Simulation summary

Ba2Cu2Cd2S5 in C2/m was studied in r²SCAN, where its mean electron mass equals 0.30 electron masses.